Computed values

formula & space group & system & theory & remark & net moment [μB/atom] \\
\hline
tetragonal MnFeAl & P4/nmm, tetragonal & - & r²SCAN & doubtful: it relaxed to a cell whose proportions differ from the given one's by over 8% & 1.4 \\
monoclinic Co$_{4}$PdPt$_{2}$Mn$_{2}$ & C2/m, monoclinic & - & r²SCAN & - & 1.8 \\
orthorhombic CoTeBr & Pmmn, orthorhombic & 2D sheet, 1L & MVS & - & 0.1 \\
tetragonal IrNiO$_{4}$(110) surface & I4$_{1}$md, tetragonal & 8.8-Å-thick slab & GGA-PBEsol & doubtful & 0.0 \\
TiVO4 & Imm2 & (010) surface, 9.4 Å film & r²SCAN & - & 0.2 \\
tetragonal BaWFeP$_{2}$(100) surface & I-4m2, tetragonal & 5.8-Å-thick slab & vdW-DF2 & - & 0.3 \\
monoclinic Fe$_{2}$P$_{2}$O$_{7}$ & P2$_{1}$/c, monoclinic & - & GAM & - & 0.7 \\
tetragonal RhCo$_{4}$(001) surface & I4/mmm, tetragonal & 8.7-Å-thick slab & PBEsol+SOC & - & 1.5 \\
FePd$_{2}$Zn & - & (110) thin film, thickness ~8 Å, Ga replacing the outermost Zn atoms & GGA-PBEsol & - & 0.8 \\
Pd$_{4}$Ni & - & (001) thin film, approximately 9 Å thick, {100} in cubic notation, with platinum replacing the outermost palladium & GGA-PBEsol & - & 0.4 \\
cubic U$_{3}$ReO$_{12}$ & Im-3m, cubic & - & HSE & - & 0.1 \\
brannerite UTi$_{2}$O$_{6}$(010) surface & - & 7.5-Å-thick slab & r²SCAN & - & 0.2 \\
angelellite (Fe4As2O11) & P-1 & - & r²SCAN & not the ground state & 1.2 \\
Pt5Ni & Cmmm & (010) surface, 11.6 Å film & GGA-PBEsol & - & 0.2 \\
tetragonal Rh$_{3}$Ni$_{4}$ & I4/mmm, tetragonal & - & r²SCAN & - & 0.9 \\
tetragonal Ti$_{2}$TaNb$_{3}$Mn$_{6}$ & I4mm, tetragonal & - & GGA-PBEsol & doubtful & 0.0 \\
rhombohedral Zr$_{2}$VSe$_{6}$ & R-3, rhombohedral & - & r2SCAN+D3(BJ) & - & 0.1 \\
tetragonal Co$_{2}$AgCu(100) surface & I4/mmm, tetragonal & 7.1-Å-thick slab & r²SCAN & - & 1.0 \\
cubic Mn$_{2}$FeAs(110) surface & F-43m, cubic & 4.0-Å-thick slab & PBEsol+SOC & - & 2.1 \\
monoclinic Fe$_{2}$Pd$_{8}$Sb(100) surface & C2/m, monoclinic & 6.7-Å-thick slab & HSE03 & - & 0.8 \\
PrCu9Cd2 & P4/mbm, #127 & (100) face, 4.2 Å thick film & GGA-PBEsol & - & 0.2 \\
Ni5Ge & Cmmm & (100) surface, 7.1 Å film & v2-sregTM & - & 0.3 \\
monoclinic Cs$_{2}$KCr$_{3}$Te$_{6}$ & C2/m, monoclinic & - & vdW-DF-cx & - & 0.8 \\
RuFeAl2 & Fm-3m & (110) surface, 8.3 Å film & r²SCAN & - & 0.6 \\